Calculated properties

formula, symmetry, system, method, remark, result
hydroxylated m-ZrO2(-111) slab carrying 4.5 bridging OH per nm², -, "reaction O-H* + HfCl4 → O-HfCl3* + HCl at a full inhibitor layer of aniline (bound by aniline + OH* → C6H6N* + H2O; 2.3 per nm²), less one molecule per cell,, supercell area of 1.33 nm²", optB88-vdW//r2SCAN+rVV10, "not checked against measurements; from a constrained structure, not a true saddle; the true top may be higher", "ΔE_TS (vs. separated reactants) -1.85 eV; E_TS − E_IS, with the adsorbed state as initial state (IS) 0.84 eV; ΔE‡ shift of the TS level by the inhibitor (inhibited − uninhibited, best site on each) 0.26 eV"
c-boron monoarsenide, -, "Zr_B defect, Zr relaxes away from the ideal site, net defect charge +1, phonon scattering by carriers not included", r2SCAN + T-matrix and Boltzmann transport, this method missed its lab check on dopants that give free carriers, critical defect concentration for a 10% drop in κ_L at 300 K 2.8e+17 cm^-3; critical defect concentration for a 50% drop in κ_L at 300 K 2.9e+18 cm^-3
4H-carborundum, "P63mc, hexagonal", "silicon monovacancy (V_Si), 4H polytype, quasicubic silicon site, +2 charge state, defect density 1 × 10²⁰ cm⁻³, without phonon-electron scattering", PBEsol (partly with r2SCAN force constants) + T-matrix and Boltzmann transport, "the same calculation in r2SCAN missed its lab check on dopants that give free carriers; the defect's scattering is probably a little low; the change in the bonds probably reaches beyond the atoms calculated; rough, as its electronic state depends on the k-points; a lower structure may have been missed; this charge state may not be the stable one; sensitive to a small gap between the defect's levels", in-plane (⊥ c) lattice thermal conductivity at 300 K 135 W/(m K); lattice contribution to the thermal conductivity in the c direction at 300 K 123 W/(m K)
Ti(HCl)CpNCl adsorbed on N/Ti-terminated TiN(100), -, -, RPBE//rev-vdW-DF2, "the same calculation in rev-vdW-DF2 missed its lab check; some starts fell apart, so it may be short-lived", "formation energy relative to Ti(s), CH4(g), HCl(g), NH3(g) and H2(g) 4.64 eV"
the gas-phase dissociative ionization e⁻ + CuCl(N2) → CuCl + N2⁺ + 2 e⁻, -, -, CCSD(T)//ωB97X-D3(BJ), not checked against measurements, thermochemical reaction threshold ΔE(0 K) 16.75 eV
aluminium, "Fm-3m, cubic", Mg_Al defect, RPBE, the same calculation in PBEsol missed its lab check, "relaxation volume ΔV_rel 5.4 Å^3; dE_f/dε for biaxial strain in the (111) plane, tension positive -28 meV/%; formation energy change per unit tensile strain under [100] uniaxial stress -8 meV/%"
elemental rhodium, "Fm-3m, cubic", "vacancy-mediated vanadium diffusion on the Rh sublattice, path: the lowest for long-range travel", PBEsol, -, migration energy 1.74 eV
gas-phase ion-pair formation e⁻ + SiH2F(NsBu2) → SiH2F⁻ + NsBu2⁺ (rearranged) + e⁻, -, -, B2GP-PLYP-D3(BJ)//ωB97X-D3(BJ), not checked against measurements, thermochemical reaction threshold ΔE(0 K) 7.30 eV
gaseous SiClI3, -, 10 Pa in 100 Pa N2, unimolecular rate theory on r2SCAN-D4//PBE0-D3(BJ), the same calculation in ωB97M-V missed its lab check on main-group rates, "log10(k_max / s⁻¹) for total one-step unimolecular decomposition at 100 °C, with k_max an upper bound -20.1; log10(k_max / s⁻¹) for total one-step unimolecular decomposition at 200 °C, with k_max an upper bound -13.0; log10(k_max / s⁻¹) for total one-step unimolecular decomposition at 300 °C, with k_max an upper bound -8.4; log10(k_max / s⁻¹) for total one-step unimolecular decomposition at 400 °C, with k_max an upper bound -5.3; lower-limit temperature for total one-step unimolecular decomposition at 0.01 s⁻¹ 565 °C"
rhenium, "P63/mmc, hexagonal", "(0001) I1 intrinsic stacking fault, ε_xx = ε_yy = +2%, with x and y in the plane", LDA on r2SCAN geometries, not checked against measurements, planar fault energy 62.6 mJ/m²
H at the Σ5 (001) twist grain boundary in bcc Mo, -, "interstitial, 1.01 solute atoms per nm²", PBEsol + Landauer transport, the same calculation in r2SCAN missed its lab check on pure metals' clean boundaries; may not be converged, impurity-induced excess boundary resistance (resistance × area) 0.030 fΩ m²; AR 1.10 fΩ m²; electron reflection coefficient R (mean) 58.3 %; Landauer conductance per unit area 0.5308 ×10¹⁵ S/m²
Al-doped Σ13 (510)[001] symmetric tilt GB in fcc Cu, -, "substitutional solute on the Cu site, 1.02 atoms nm⁻²", LAK + Landauer transport, the same calculation in r2SCAN missed its lab check on pure metals' clean boundaries; may not be converged, impurity-induced excess boundary resistance (resistance × area) 0.006 fΩ m²; AR 0.121 fΩ m²; electron reflection coefficient R (mean) 12.0 %; Landauer conductance per unit area 0.9909 ×10¹⁵ S/m²
"aqueous conversion of [Cu(C5H5N)(H2O)2]⁺ (distorted T-shaped, singlet, ligand bound by 1 ring N) to [Cu(C5H5N)(H2O)]⁺ (linear, singlet, ligand bound by 1 ring N)", -, "balanced by liquid water; ligand, in any protonation state: pyridine", PBE0-D3(BJ)/SMD//B3LYP-D4 with no outer waters, not checked against measurements, standard Gibbs free energy change at 25 °C -4.4 kJ/mol
0.25 ML O(hcp)/Ru(0001)-(2×2), -, "Ru atom (in C5H5Ru; bonded to 5 C, and to O and Ru of the surface) of the adsorbed product of the step RuCp2 → Ru(C5H5)* + C5H5*, coverage = 0.99/nm2", r2SCAN ΔSCF on r2SCAN+rVV10 geometries, "its lab check passed, but had no case like this; the product may have lower forms; less sure for a transition metal in a compound", Ru 3d5/2 core-level binding energy relative to E_F (calibrated against one experimental peak) 279.73 eV; ruthenium 3d5/2 core-electron binding energy shift (ΔCEBE) from the same level in the substrate -0.27 eV; initial-state component of the Ru 3d5/2 binding energy shift with respect to the substrate line -0.62 eV; final-state relaxation term in BE(Ru 3d5/2) − BE(substrate Ru 3d5/2) 0.35 eV
"gas-phase electron–NbO2Cl collision process yielding the NbOCl⁺ fragment ion, a neutral O atom and 2 free electrons", -, -, ωB97M-V//ωB97X-D3(BJ), not checked against measurements, thermochemical reaction threshold ΔE(0 K) 14.49 eV
the aqueous cleavage of the Si-Si bond of SiF-Si across the dimer of a nine-atom cage cut from Si(100) and capped with H (a cluster model of silicon) by HF2⁻, -, "3 further explicit waters, etchant at 1 mol/L, associative path", PBE0-D3(BJ)/SMD//B3LYP-D4, this method missed its lab check, "G_rel of the reactant complex (RC) at 25 °C, with the infinitely separated reactants set to zero 32.3 kJ/mol; ΔG of TS1 for Si-F bond formation at 25 °C with respect to the separate reactants 51.9 kJ/mol; free energy of intermediate 1 (adduct) at 25 °C with respect to the separated reactants 34.7 kJ/mol; ΔG_TS2 (Si-Si breaking, T = 25 °C, relative to the free reactants) 47.5 kJ/mol; Gibbs free energy change at 25 °C from the separated reactants to the second intermediate, with the bond broken and a new group bonded to the central atom 53.0 kJ/mol; Gibbs free energy of the third transition state (Si–O bond formation with 2 H transfers) relative to the separated reactants at 25 °C 67.7 kJ/mol"
HfO2 on GaAs(110), -, As atom (bonded to 3 Ga at 2.47 to 2.48 Å and 1 Hf at 3.28 Å; 0.7 Å into the GaAs from the interface) in a stack, r2SCAN ΔSCF on HSE06 geometries, atoms' shifts narrowly missed their lab check; one small model of the interface, "As 3d core-electron binding energy shift (ΔCEBE), with the GaAs interior average set to zero -0.41 eV"
anatase TiO2 with 1 Mg for Ti and 1 O vacancy in 16 formula units, -, "lowest arrangement found, stress-free", PBEsol, the same calculation in r2SCAN+rVV10 missed its lab check; these methods wrongly put other TiO2 phases below rutile, ΔE vs. rutile -44.2 meV per formula unit
[In(C2H7NO)2(H2O)2]³⁺ complex in water, -, "distorted octahedral, singlet, ligand bound by 2 alcohol OH and 2 amine N, protonated at coordinated alcohol O ×2; ligand, in any protonation state: ethanolamine", B3LYP-D4/C-PCM with no outer waters, -, O–H bond length of the H with the most positive partial charge 0.974 Å; zero-point energy correction 664.1 kJ/mol; number of atoms coordinated to In 6
2×1-reconstructed Si(100) slab with both atoms of every dimer singly Cl-terminated, -, "Hf atom (in HfI3; bonded to 3 I, and to Cl of the surface) of reacted HfI4 (split into ClHfI3 (with Cl from the slab, with no bond to the surface) and I (on Si)), coverage = 0.85/nm2", PBEsol ΔSCF on r2SCAN+rVV10 geometries, not checked against measurements; other products may be lower; less sure for a transition metal in a compound, XPS chemical shift of Hf 4f7/2 vs. Hf bonded to 4 I in HfI4(g) -0.78 eV
amorphous In-Ga-Zn-O (In:Ga:Zn = 2:1:1), -, "O atom (bonded to 1 In and 2 Zn; 3.44 Å from the defect) at an O vacancy holding one H (charge -1; as H on metal; the missing O was bonded to 1 Ga and 2 Zn; nearest metals Zn at 1.6 Å, Ga at 1.6 Å, Zn at 2.2 Å, Zn at 2.6 Å and In at 3.3 Å)", r2SCAN, "such values missed their lab check; a learned potential made the glass; the structure isn't a minimum in HSE06; it may ionize in a larger cell; metals trap two of the electrons, and in HSE06 such forms are almost never as stable as charge +1", ¹⁷O quadrupolar coupling constant C_Q 4.65 MHz; EFG asymmetry parameter η 0.52
2H-WS2 (P63/mmc) with Nb on 2% of the W sites (3.7×10²⁰ cm⁻³), -, "bulk layered crystal, periodic array of neutral dopants, at the undoped r2SCAN+rVV10 lattice, no spin-orbit coupling", r2SCAN on r2SCAN+rVV10 geometries, the same calculation in HSE06 missed its lab check, hole optical effective mass 0.724 m0; intraband plasma frequency 0.837 eV
a 6-atom Ir cluster on α-cristobalite SiO2(101) with 4.9 single silanols per nm², -, lowest flat-lying form, r2SCAN+rVV10, the flat form isn't level, closest Ir···Ir contact within the cluster 2.30 Å; distance to the nearest surface H atom 2.05 Å; q_B(cluster) 0.06 e; Hirshfeld-partitioned net spin moment on the supported cluster 0.1 μ_B; energy to detach the cluster from the support with its shape held frozen (positive if bound) 2.60 eV
GdAlO3 perovskite, -, "equilibrium Pnma lattice, pseudocubic axes a, b, c from shortest to longest", LDA, this method missed its lab check, unit-cell edge length a 3.673 Å; length of lattice vector b 3.687 Å; c-axis length 3.687 Å; V/Z 49.93 Å^3